First-principles data

* FrLuTe2 in P6_3/mmc: PBEsol orientationally averaged effective hole mass (harmonic average) 0.357 mₑ, G_Hill 17.82 GPa, VRH Young's modulus 44.76 GPa, elastic constant C11 49.25 GPa, elastic constant C12 18.54 GPa
* PbRu2O6 in P-31m, at the lattice parameters of PbMn2O6: SOGGA computed energy gap 0.0 eV
* SnZn3SSe3 in P3m1: r2SCAN E_form -0.7 eV per atom
* Ca6S5Se in C2/m, at 8 GPa: r2SCAN+D3(BJ)-ATM atomic volume 21 Å3/atom
* SO2Cl2 in Fdd2, at a pressure of 4 GPa: HSE06+D3 (remark: doubtful: it relaxed to a cell whose proportions differ from the given one's by over 8%) computed energy gap 5.9 eV
* Heusler ZrNi2Al: HSE06 atomic volume 14 Å3/atom
* Ag2Ga2GeO6 in C2/m, at a pressure of 12 GPa: PBEsol (remark: without LO-TO splitting) maximum zone-center phonon frequency (no LO-TO splitting) 651 cm-1
* MgSb2 in Pna2_1: PBEsol transverse elastic wave velocity in the polycrystal 1.660 km s⁻¹, Debye temperature (elastic) 168.9 K
* In3Ga5Se5S3 in P3m1: B1WC computed energy gap 1.6 eV
* Mg3Sb2 in P-3m1, +1% uniaxial strain along [0001]: PBEsol total energy per atom referenced to zero strain 0.568 meV per atom, σ (uniaxial, tension positive) 0.716 GPa
* Co3Cu in I4/mmm: HSE06 near-Fermi-level density of states (DOS, window half-width ≈ 0.2 eV) 0.407 states/eV per atom, near-EF spin polarization -48.86 %, largest local magnetic moment (spin contribution) 2.144 Bohr magnetons
* kotulskite (PdTe) in P63/mmc: r2SCAN softest optical mode frequency at q = 0 (negative if unstable) 72.82 cm-1
* Ta4SnC2As in P-6m2: SOGGA atomic volume 15 Å3/atom
* YZnNiPb2 in I-4m2: HSE06 near-Fermi-level density of states (DOS, window half-width ≈ 0.2 eV) 0.212 states/eV per atom
* K2AcLuSe4 in P2/m: HSE06+BSE n at 589 nm including e–h interaction 2.589
* MgSnO2 in I4mm: HSE06+BSE n at 589 nm including e–h interaction 2.340